First-principles data

Within r2SCAN ΔSCF, an O atom (neighbours Zn at 1.90 Å (which has 4 O), Zn at 2.06 Å (4 O), In at 2.15 Å (3 O), In at 2.42 Å (6 O); 2.44 Å from the defect) at an O vacancy with one H 3.5 Å away (charge -1; as H on metal; the missing O was bonded to 1 In and 3 Zn; the metals nearest to the vacant site are In at 1.6 Å, Zn at 1.9 Å, Zn at 2.6 Å, Zn at 2.6 Å and Zn at 3.0 Å) in amorphous In-Zn oxide (In:Zn = 1:5) (remark: not checked against measurements; a learned potential made the glass; metals trap two of the electrons, and in HSE06 such forms are almost never as stable as charge +1; includes a lasting rearrangement of the glass; without the cell's charged background, about 0.2 eV higher per unit of positive charge) is found to have an O 1s core-level binding energy shift relative to the O average in the defect-free film of -0.73 eV.
O vacancy near the amorphous HfO$_2$/amorphous Al$_2$O$_3$ interface (interface 1, depth 5.5 Å into a-HfO$_2$, 3 hafnium neighbors) was studied in HSE06 (remark: one site in one model; a metastable level; the glass itself may hold the carrier; not converged with the cell's size; a lower structure may be missing; this method missed its lab check; includes rebonding), where its vertical defect level above the valence band edge of amorphous HfO$_2$, charge state +1 to +2 equals 3.51 eV, its structural relaxation energy after vertical charging, q = +1 to q = +2 equals 1.14 eV and its mass-weighted displacement ΔQ between charge states +2 and +1 equals 5.4 amu^½ Å.
Within ωB97X-D3(BJ), the gas-phase protolysis ScCp2Cl + N2H4 → Sc(NH2NH)CpCl + CpH is found to have a bond length r(Sc–C) (reactant 1, reacting bond) of 2.44 Å, a Mayer bond order of the reacting Sc-C bond in the first reactant of 1.82, an atomic charge of Sc in the first reactant from Hirshfeld population analysis of 0.44 e, a H–N interatomic distance for the bond undergoing reaction in the second reactant of 1.02 Å and a Mayer bond order of the reacting H-N bond in the second reactant of 0.99.
An O atom (of a hydroxyl; neighbours Zn at 1.98 Å (which has 4 O), Zn at 2.22 Å (5 O), In at 2.28 Å (6 O); H at 0.990 Å; 0.99 Å from the defect) at interstitial H (charge -1; as a hydroxyl; nearest metals Zn at 2.1 Å, Zn at 2.4 Å, In at 2.7 Å, In at 2.8 Å and In at 2.9 Å) in amorphous In-Zn oxide (In:Zn = 2:1) was studied in HSE06 on r2SCAN geometries (remark: such values missed their lab check; a learned potential made the glass; it may ionize in a larger cell; metals trap two of the electrons, and in HSE06 such forms are almost never as stable as charge +1), where its ¹⁷O quadrupole coupling C_Q (eQV_zz/h) equals -5.06 MHz and its quadrupole asymmetry parameter η equals 0.45.